First-principles data

1. silicon carbide [#216], V on Si's site at the extrinsic stacking fault on (111), defect charge of +1: r2SCAN Q_Bader(V), site nearest the fault plane 1.72 e, d_min(V–X) at the site nearest the fault plane, X = any neighboring atom 1.924 angstrom, QTAIM charge of V at a site remote from the fault 1.70 e, nearest-neighbor distance of V far from the fault 1.92 angstrom
2. V atom adsorbed on free-standing graphene containing a divacancy with 4 N-for-C substitutions around its edge, relaxed adsorption geometry: r2SCAN+rVV10 q_Bader(V) 1.51 e, Hirshfeld spin moment of V 2.43 μB, M_tot 3 μB, nearest-neighbor V–N distance 1.97 angstrom
3. isolated V atom on substrate-free 1H-MoS2 single layer with a same-side S vacancy pair on nearest-neighbour sites of the upper face, adatom binding site reached from the lower side: r2SCAN+rVV10 q_Bader(V) 1.17 e, Hirshfeld spin moment of V 2.92 μB, M_tot 5 μB, nearest-neighbor V–S distance 2.34 angstrom, nearest-neighbor V–Mo distance 3.01 angstrom